CdHgI4 (space group C2/m) by PBE+D3(BJ) -> lowest optical-branch frequency at the BZ center (negative for an imaginary mode) 30.19 1/cm
cubic sodium antimonide by DFT-PBEsol -> lowest optical-branch frequency at the BZ center (negative for an imaginary mode) 85.11 1/cm
wurtzite CdS (space group P63mc) by DFT-r2SCAN -> lowest optical-branch frequency at the BZ center (negative for an imaginary mode) 42.02 1/cm
Co3 Fe1 Mn1 Pd3 (space group Amm2) by PET-OMat-S (machine-learned potential) -> lowest optical-branch frequency at the BZ center (negative for an imaginary mode) 80.99 1/cm
Au1 C1 K5 O1 (space group R3m) by SevenNet-0 (machine-learned potential) -> lowest optical-branch frequency at the BZ center (negative for an imaginary mode) 18.20 1/cm
Co3 Sn2 Te2 (space group R-3m) by SevenNet-0 (machine-learned potential) -> lowest optical-branch frequency at the BZ center (negative for an imaginary mode) 49.91 1/cm
N2 Ru1 Zr1 (space group R-3m) by DFT-PBEsol -> lowest optical-branch frequency at the BZ center (negative for an imaginary mode) 131.3 1/cm
Cu1 Nb1 (space group P4/mmm) by DFT-PBEsol -> lowest optical-branch frequency at the BZ center (negative for an imaginary mode) 180.0 1/cm